Simulation summary

crystal  symmetry  case  method  remark  result  expt.
TiFeSb  P63mc  -  SevenNet-0 (machine-learned potential)  doubtful: it relaxed to a cell whose proportions differ from the given one's by over 8%  B_0 126 GPa  -
KNaPH  P3m1, No. 156  -  AM05  -  B_0 17 GPa  -
CdV2Se4  C2/m  on the lattice of MgV2Se4  PBEsol+DMFT  -  largest lasting magnetic moment of any d shell in the paramagnetic regime 0.866 μ_B; highest instantaneous on-site magnetic moment of the d electrons 2.011 μ_B; quasiparticle mass enhancement 1/Z 1.967  -
TiBr₂I₂  Cmmm, No. 65  -  HSE06+D3(BJ)  doubtful: it includes the strain energy of another functional's geometry  E_form -1.27 eV/atom  -
Ir₅CuAl₄  P4/mmm, No. 123  biaxial ε_∥ = -0.5%, (001) plane  optB88-vdW  -  density of electronic states g(E) within roughly 0.2 eV on either side of the Fermi level 0.262 states/eV per atom  -
Rh₃Ni₇  C2/m, No. 12  biaxial ε_∥ = -1%, (100) plane  PBEsol  -  V/N 11.3 A^3/atom  -
LiTaF₆  P4₂/mcm, No. 132  -  PBEsol  -  hole effective mass m_h* harmonically averaged over directions 3.656 m0; arithmetic mean of the Voigt and Reuss shear moduli 9.16 GPa; aggregate Young's modulus Y (VRH) 25.06 GPa; elastic constant C11 72.71 GPa; elastic constant C12 14.31 GPa  -
C₆H₄N₂O  P2₁/c, No. 14  -  B1WC  -  calculated bandgap energy 3.56 eV  -
InAl5P2As4  P3m1  -  MS1  -  V/N 23.2 A^3/atom  -
Re₅Ga  Cmmm, No. 65  -  PBEsol  -  E_form 0.17 eV/atom  -
Ga5H9  I4mm  -  HSE06+D3  -  calculated smallest direct gap 3.518 eV; median photon energy hν for optical transitions 6.521 eV  -
B2 MnRh  -  parallel spins  r²SCAN  -  density of electronic states g(E) within roughly 0.4 eV on either side of the Fermi level 0.798 states/eV per atom; spin polarization around the Fermi energy 63.28 %; maximum local spin moment 3.707 μ_B  MnRh (tetragonal CuAu (L1_0) type, P4/mmm): ordered moment = 2.3 μB (for Mn, 77 K, neutron diffraction)
IrMn₈  I4/mmm, No. 139  -  PBEsol  not the ground state; doubtful  B_0 319 GPa  -
In4AlAs3Sb2  Imm2  -  PBEsol  -  arithmetic mean of the Voigt and Reuss shear moduli 25.06 GPa; aggregate Young's modulus Y (VRH) 64.80 GPa; Poisson's ratio ν_H in the Hill approximation 0.293; empirically predicted hardness H_V 3.784 GPa; polycrystalline P-wave velocity 3.991 km/s; v_t (polycrystal) 2.160 km/s  -
In₅N₂As₂Sb  R3m, No. 160  uniaxial [0001] strain of -1%  PBEsol  -  calculated bandgap energy 0.00 eV  -
Na₂SnI₄  Cmmm, No. 65  -  LDA  -  arithmetic mean of the Voigt and Reuss shear moduli 8.41 GPa; aggregate Young's modulus Y (VRH) 21.44 GPa; Poisson's ratio ν_H in the Hill approximation 0.274; polycrystalline P-wave velocity 2.417 km/s; v_t (polycrystal) 1.349 km/s  -
IrNi6Cu  P4/mmm  -  r²SCAN+rVV10  -  net spin moment 0.64 μ_B/atom  -
La₂FeAlSe₆  Fm3̄m, No. 225  -  AM05  doubtful: it includes the strain energy of another functional's geometry  E_form -0.93 eV/atom  -
Cu₅Si  P6̄2m, No. 189  -  HSE12s  -  calculated bandgap energy 0.00 eV  -
Ca₂RuZnO₆  I4/m, No. 87  -  WC  -  density of electronic states g(E) within roughly 0.2 eV on either side of the Fermi level 0.352 states/eV per atom; spin polarization around the Fermi energy 96.07 %; maximum local spin moment 0.960 μ_B  -
ZrVMo₂N₄  P2/m, No. 10  P2/m-ordered, unlike-pair fraction 22%  N12  -  density of electronic states g(E) within roughly 0.4 eV on either side of the Fermi level 0.431 states/eV per atom  -
Ta₆MoW₄Ir  Imm2, No. 44  -  mBEEF  -  calculated bandgap energy 0.00 eV  -
CdBe₄S₃Te₂  Imm2, No. 44  +2.25% [001]/[100] shear strain  HLE16  doubtful  electron band mass 0.50 m0  -
TlCdCrCl₆  P312, No. 149  -  SevenNet-0 (machine-learned potential)  -  elastic constant C44 6.38 GPa; Poisson's ratio ν_H in the Hill approximation 0.349; polycrystalline P-wave velocity 2.790 km/s; v_t (polycrystal) 1.345 km/s; Debye temperature from elastic wave velocities 145.7 K  -